Simulation summary

formula & system & functional & remark & log10 of the rate constant in s⁻¹ (200 °C) & log10 of the rate constant in s⁻¹ (300 °C) & log10 of the rate constant in s⁻¹ (400 °C) \\
\hline
inward H diffusion at Mo(100) & H areal density 1.3 nm⁻², initial state: most stable surface site, final state: most stable subsurface site no deeper than 2.15 Å, no tunneling & RPBE + harmonic transition-state theory on rescaled rev-vdW-DF2 geometries and vibrations & the same calculation in rev-vdW-DF2 missed its lab check; rough, as the saddle is mainly a motion of other atoms & -1.4 & 1.1 & 2.9 \\
inward F diffusion at Ru(10$\bar{1}$0) & 1.4 F nm⁻², initial state: lowest-energy site ≤ 2.15 Å deep, final state: lowest-energy site 2.15–4.3 Å deep & r2SCAN+rVV10 + harmonic transition-state theory on rescaled rev-vdW-DF2 geometries and vibrations & not checked against measurements; a host atom moved far off its site & -14.3 & -9.7 & -6.4 \\
outward sulfur transport at the TiSi$_2$(111) surface (C54 phase, Si termination) & lattice labelled with a < b < c, θ = 1.5 S atoms nm⁻², segregation from the preferred site no more than 2.15 Å deep to the preferred surface site & BEEF-vdW + harmonic transition-state theory on rescaled rev-vdW-DF2 geometries and vibrations & not checked against measurements; the clean surface is partly reconstructed; a host atom moved far off its site; metastable, as a structure with a displaced host atom lies lower; the saddle leads to a state with a displaced host atom & 9.5 & 10.0 & 10.4 \\
F diffusion into the Si/Ti-terminated Ti$_5$Si$_3$(0001) surface & adsorbed fluorine at 10.4 atoms per nm² (5 per cell), only the most loosely bound atom leaving the adlayer, from its most favorable surface site to its most favorable site at most 2.15 Å below the surface & BEEF-vdW + harmonic transition-state theory on rescaled rev-vdW-DF2 geometries and vibrations & not checked against measurements; metastable, as a structure with one of the layer's atoms under the surface lies lower & 2.6 & 4.4 & 5.6 \\
O ingress at the Al-terminated (100) face of NiAl & adsorbed oxygen at 10.6 atoms per nm² (7 per cell), only the most loosely bound atom leaving the adlayer, from its most favorable surface site to its most favorable site at most 2.15 Å below the surface & RPBE + harmonic transition-state theory on rescaled rev-vdW-DF2 geometries and vibrations & not checked against measurements; the layer reconstructs the surface, and other reconstructions may be lower; metastable, as a structure with a displaced host atom lies lower; a whole plane shifted sideways, so it may depend on the slab's size; rough, as the saddle is mainly a motion of other atoms; the saddle leads to a state with a displaced host atom & -3.5 & -0.6 & 1.5 \\
outward diffusion of N at the stepped Rh(211) surface & the most weakly bound atom of an adsorbed layer of 5.6 N atoms/nm² (4 per cell), with the others left on the surface, from its most stable site up to 2.15 Å deep to that on the surface & r2SCAN+rVV10 + harmonic transition-state theory on rescaled rev-vdW-DF2 geometries and vibrations & not checked against measurements; the slab may have a lower magnetic state & 10.3 & 10.8 & 11.1 \\